Calculated properties

When a Si dangling bond (two O neighbors and one Si neighbor) near the interface between SiO$_{2}$ and Si$_{0.75}$Ge$_{0.25}$(110) pseudomorphically strained to Si (1.4 Å into the amorphous SiO2 from interface 1, total charge 0, reaction: Si-H + NH3 → Si-NH2 + H2) is calculated with r²SCAN+rVV10 (remark: one path at one site in one model; an end point may not be fully relaxed; more than one step, with one saddle converged; not checked against measurements), the ΔE$_{TS}$ relative to a lone neutral passivated DB and NH$_{3}$ gas is 0.83 eV.